Simulation summary

## tetragonal Ti₅ZnGa₂ [I4/mmm, #139]
MACE-MPA-0 (machine-learned potential) results
G_H: 50.85 GPa
Hill Young's modulus E_H: 132.9 GPa
single-crystal elastic constant C11: 149.1 GPa
single-crystal elastic constant C12: 91.41 GPa
single-crystal elastic constant C13: 100.6 GPa
single-crystal elastic constant C33: 149.9 GPa

## Zn5S2SeTe2 [I-4m2]
MACE-MPA-0 (machine-learned potential) results
G_H: 22.05 GPa
Hill Young's modulus E_H: 57.88 GPa
single-crystal elastic constant C11: 86.83 GPa
single-crystal elastic constant C12: 22.67 GPa
single-crystal elastic constant C13: 43.44 GPa
single-crystal elastic constant C33: 70.79 GPa

## orthorhombic Au₆Ag₅Cu [Immm, #71]
PET-OMAD-S (machine-learned potential) results
G_H: 35.80 GPa
Hill Young's modulus E_H: 98.97 GPa
Hill-averaged Poisson ratio: 0.382
longitudinal sound velocity v_l (polycrystalline): 3.526 km/s
isotropic aggregate V_S: 1.540 km/s
Debye temperature (elastic): 203.9 K

## chalcopyrite BeSiAs₂ [I-42d, #122]
MACE-MPA-0+D3(BJ) (machine-learned potential) results
G_H: 45.21 GPa
Hill Young's modulus E_H: 115.9 GPa
single-crystal elastic constant C11: 127.4 GPa
single-crystal elastic constant C12: 70.44 GPa
single-crystal elastic constant C13: 69.74 GPa
single-crystal elastic constant C33: 121.9 GPa